First-principles data

* N2H4/O-terminated TiN(111), O filling the next N layer, one in three O bearing H, adsorbed as the whole molecule, 1.08 per square nanometre: vdW-DF2 (remark: not checked against measurements; an idealized termination; at best metastable, as a reacted form is lower in r2SCAN+rVV10) adsorption energy (negative if bound) -0.72 eV
* Cl adatom on Mo(110) precovered with 6.2 I atoms per nm², periodic surface cell of 1.12 square nanometres: r²SCAN+rVV10//rev-vdW-DF2 (remark: the same calculation in rev-vdW-DF2 missed its lab check on clean surfaces) adsorption energy (negative if bound) -3.99 eV, change in adsorption energy from the clean surface (positive if weaker) 0.58 eV
* CO adsorbed on Al/Ni-terminated NiAl(110) precovered with 4.3 CO per nm², periodic surface cell of 0.94 square nanometres: r²SCAN+rVV10//rev-vdW-DF2 (remark: the same calculation in rev-vdW-DF2 missed its lab check on clean surfaces) adsorption energy (negative if bound) -1.42 eV, change in adsorption energy from the clean surface (positive if weaker) 0.05 eV
* Rh(acac)(cod) adsorbed on Rh(211) precovered with 11.2 H per nm², 1.78 nm² cell, acac: acetylacetonate, cod: 1,5-cyclooctadiene: optB88-vdW//rev-vdW-DF2 (remark: the same calculation in rev-vdW-DF2 missed its lab check on clean surfaces) adsorption energy (negative if bound) -2.10 eV, change in adsorption energy from the clean surface (positive if weaker) 0.92 eV
* (benzene)(1,3-cyclohexadiene)ruthenium adsorbed on α-cristobalite SiO2(101) with 2.4 OSiMe3 and 2.4 OH per nm², adsorbed as the whole molecule, 0.61 per square nanometre: r²SCAN+rVV10 (remark: not checked against measurements; one of several forms of this termination) adsorption energy (negative if bound) -0.53 eV
* TiCl4 adsorbate on a clean ZrN(100) substrate, adsorbed as the whole molecule, 0.73 per square nanometre: rev-vdW-DF2 (remark: the same calculation in r2SCAN+rVV10 missed its lab check) adsorption energy (negative if bound) -5.23 eV
* hydroxylated wurtzite ZnO(10-10) with 3.0 terminal OH, 3.0 bridging OH and 3.0 H2O per nm², with C2H6 adsorbed, adsorbed as the whole molecule, 0.75 per square nanometre: r²SCAN+rVV10 (remark: not checked against measurements) adsorption energy (negative if bound) -0.30 eV
* TiCl4 on AlN(0001) with 75% of top Al sites capped by NH2 and 25% by NH3, adsorbed as the whole molecule, 1.00 per square nanometre: RPA@PBEsol//r²SCAN+rVV10 (remark: not checked against measurements; the slab has an unscreened polarization field) adsorption energy (negative if bound) -0.28 eV
* SiBr3I adsorbate on Mo3Si(110), Si-terminated: RPBE//rev-vdW-DF2 (remark: the same calculation in rev-vdW-DF2 missed its lab check) adsorption energy (negative if bound) 0.27 eV, formation energy (against HBr(g), SiH4(g), HI(g) and H2(g)) -2.28 eV
* WOCl4 on a clean silicon (100) surface, p(2×2) reconstruction with asymmetric (buckled) dimers, adsorbed as the whole molecule, 0.85 per square nanometre: rev-vdW-DF2//r²SCAN+rVV10 (remark: the same calculation in r2SCAN+rVV10 missed its lab check; its spin isn't that in which it was relaxed; not fully relaxed; at best metastable, as a reacted form is lower in r2SCAN+rVV10) adsorption energy (negative if bound) -1.97 eV
* atomic N adsorbed on bare α-Al2O3(0001), coverage 0.73 per nm²: RPBE-D3//r²SCAN+rVV10 (remark: not checked against measurements) adsorption energy (negative if bound) -1.19 eV, adsorption energy (against half a free N2 molecule) 3.86 eV
* CO adsorbed on Ru(10-15) precovered with 8.9 O per nm², 1.35 nm² cell: optB88-vdW//rev-vdW-DF2 (remark: the same calculation in rev-vdW-DF2 missed its lab check on clean surfaces; the search may have missed a lower arrangement of the layer) adsorption energy (negative if bound) -1.46 eV, change in adsorption energy from the clean surface (positive if weaker) 0.57 eV